{"compound": "amorphous Ta2O5 with a surface OH density of 4.7 nm⁻²", "system": "surface O atom (bonded to Ta, and to Hf of the adsorbate; level with the adsorbate-free surface's top heavy atom) beside the adsorbed product of the step O-H* + O-Hf(NEtMe)3* → (O)2Hf(NEtMe)2* + HNEtMe (earlier: Hf(NEtMe)4 binds at O-H and loses NEtMe as HNEtMe), surface coverage 0.79 nm⁻²", "method": "r2SCAN+rVV10", "remark": "one small patch, and a learned potential made the glass; the surface is metastable, as it has a lower form; the product may have lower forms", "length of the O–Ta bond [Å]": 1.87, "oxygen–hafnium bond distance to the adsorbate [Å]": 2.05}